Q: What does r2SCAN give for Ca2Ru2Zn in Immm?
A: The bare intraband plasma frequency ħω_p is 5.07 eV, the minimum unscreened ħω_p over polarizations is 2.40 eV, the lowest bulk plasmon energy is 11.15 eV, the percentage of solar radiation absorbed by an opaque slab is 46 %, the visible light transmittance of a 10 nm film is 27 % and the spectral extent of optical hyperbolicity is 0.52 eV.

Q: What does r2SCAN give for tetragonal CaIrIn6 in P4/mmm?
A: The bare intraband plasma frequency ħω_p is 5.08 eV, the lowest bulk plasmon energy is 12.06 eV, the percentage of solar radiation absorbed by an opaque slab is 38 %, the visible light transmittance of a 10 nm film is 18 %, the spectral extent of optical hyperbolicity is 0.00 eV and the mean imaginary part of the interband dielectric function from 800 to 2500 nm is 31.

Q: What does r2SCAN give for orthorhombic LaIrIn4 in Cmcm?
A: The bare intraband plasma frequency ħω_p is 4.22 eV, the minimum unscreened ħω_p over polarizations is 3.08 eV, the lowest bulk plasmon energy is 12.22 eV, the −ε1/ε2 at 633 nm is 0.22, the percentage of solar radiation absorbed by an opaque slab is 38 % and the visible light transmittance of a 10 nm film is 23 %.

Task: estimate the r2SCAN result for hexagonal Co3Ir in P-6m2.
Answer: bare intraband plasma frequency ħω_p 6.28 eV, minimum unscreened ħω_p over polarizations 5.52 eV, lowest bulk plasmon energy 23.72 eV, −ε1/ε2 at 633 nm 0.28, percentage of solar radiation absorbed by an opaque slab 31 % and visible light transmittance of a 10 nm film 12 %

Q: What does r2SCAN give for trigonal CaRh2P2 in P-3m1?
A: The bare intraband plasma frequency ħω_p is 5.30 eV, the minimum unscreened ħω_p over polarizations is 3.43 eV, the lowest bulk plasmon energy is 18.89 eV, the percentage of solar radiation absorbed by an opaque slab is 45 %, the visible light transmittance of a 10 nm film is 30 % and the spectral extent of optical hyperbolicity is 0.00 eV.

Task: estimate the r2SCAN result for La4Au9Al13 in P-6m2.
Answer: bare intraband plasma frequency ħω_p 3.63 eV, minimum unscreened ħω_p over polarizations 2.67 eV, lowest bulk plasmon energy 13.66 eV, −ε1/ε2 at 633 nm 0.09, percentage of solar radiation absorbed by an opaque slab 40 % and visible light transmittance of a 10 nm film 26 %

Q: What does r2SCAN give for hexagonal Sc4Pt2In in P63/mmc?
A: The bare intraband plasma frequency ħω_p is 2.50 eV, the minimum unscreened ħω_p over polarizations is 2.19 eV, the lowest bulk plasmon energy is 12.76 eV, the −ε1/ε2 at 633 nm is 0.34, the percentage of solar radiation absorbed by an opaque slab is 43 % and the visible light transmittance of a 10 nm film is 41 %.

Q: What does r2SCAN give for tetragonal BaCu2BSe4 in I-42m?
A: The bare intraband plasma frequency ħω_p is 2.11 eV, the minimum unscreened ħω_p over polarizations is 2.01 eV, the lowest bulk plasmon energy is 14.46 eV, the percentage of solar radiation absorbed by an opaque slab is 75 %, the visible light transmittance of a 10 nm film is 83 % and the spectral extent of optical hyperbolicity is 0.00 eV.

Task: estimate the r2SCAN result for orthorhombic Mg2AuGa3 in Pmm2.
Answer: bare intraband plasma frequency ħω_p 7.40 eV, minimum unscreened ħω_p over polarizations 5.35 eV, lowest bulk plasmon energy 12.17 eV, −ε1/ε2 at 633 nm 0.16, percentage of solar radiation absorbed by an opaque slab 24 % and visible light transmittance of a 10 nm film 12 %

Task: estimate the r2SCAN result for orthorhombic Ti2Zn3Ga in Pmm2.
Answer: bare intraband plasma frequency ħω_p 3.10 eV, minimum unscreened ħω_p over polarizations 2.32 eV, lowest bulk plasmon energy 15.46 eV, percentage of solar radiation absorbed by an opaque slab 48 %, visible light transmittance of a 10 nm film 32 % and spectral extent of optical hyperbolicity 0.00 eV

Task: estimate the r2SCAN result for tetragonal BaPt2ZnSn in I-4m2.
Answer: bare intraband plasma frequency ħω_p 5.12 eV, minimum unscreened ħω_p over polarizations 4.00 eV, lowest bulk plasmon energy 11.77 eV, −ε1/ε2 at 633 nm 0.49, percentage of solar radiation absorbed by an opaque slab 38 % and visible light transmittance of a 10 nm film 37 %

Q: What does r2SCAN give for La2RuCu3 in Cm?
A: The bare intraband plasma frequency ħω_p is 2.57 eV, the minimum unscreened ħω_p over polarizations is 2.08 eV, the lowest bulk plasmon energy is 12.06 eV, the −ε1/ε2 at 633 nm is 0.13, the percentage of solar radiation absorbed by an opaque slab is 39 % and the visible light transmittance of a 10 nm film is 20 %.

Q: What does r2SCAN give for ZrTi3Rh2 in P4mm?
A: The bare intraband plasma frequency ħω_p is 3.55 eV, the minimum unscreened ħω_p over polarizations is 2.61 eV, the lowest bulk plasmon energy is 9.73 eV, the percentage of solar radiation absorbed by an opaque slab is 39 %, the visible light transmittance of a 10 nm film is 14 % and the spectral extent of optical hyperbolicity is 0.00 eV.

Q: What does r2SCAN give for orthorhombic Ca2Cu3In in Fmmm?
A: The bare intraband plasma frequency ħω_p is 5.39 eV, the minimum unscreened ħω_p over polarizations is 4.77 eV, the lowest bulk plasmon energy is 11.09 eV, the −ε1/ε2 at 633 nm is 1.5, the percentage of solar radiation absorbed by an opaque slab is 28 % and the visible light transmittance of a 10 nm film is 45 %.

Q: What does r2SCAN give for orthorhombic Ta11W in Cmmm?
A: The bare intraband plasma frequency ħω_p is 7.16 eV, the minimum unscreened ħω_p over polarizations is 6.75 eV, the lowest bulk plasmon energy is 22.82 eV, the −ε1/ε2 at 633 nm is 0.33, the percentage of solar radiation absorbed by an opaque slab is 33 % and the visible light transmittance of a 10 nm film is 40 %.

Task: estimate the r2SCAN result for tetragonal Mg4Ni3In8 in P-4m2.
Answer: bare intraband plasma frequency ħω_p 5.85 eV, minimum unscreened ħω_p over polarizations 4.91 eV, lowest bulk plasmon energy 11.94 eV, −ε1/ε2 at 633 nm 1.1, percentage of solar radiation absorbed by an opaque slab 21 % and visible light transmittance of a 10 nm film 21 %